Calculated properties

HfWRuC (P-6m2)
functional: r²SCAN
density of states N(E) averaged over approximately E$_F$ ± 0.4 eV: 0.499 states/eV per atom

LaIrAl6 (P4/mmm), neutral Al interstitial, 32-atom cell
functional: LDA
density of states N(E) averaged over approximately E$_F$ ± 0.4 eV: 0.336 states/eV per atom

In$_4$AuBa$_2$Ge$_3$ (C222), Sb replacing Ge (4-fold site), 1 in every 9 substituted
functional: r²SCAN+SOC
density of states N(E) averaged over approximately E$_F$ ± 0.4 eV: 0.362 states/eV per atom

ordered Ge$_{0.5}$Si$_{5.5}$C (Cm)
functional: HSE06
density of states N(E) averaged over approximately E$_F$ ± 0.4 eV: 0.019 states/eV per atom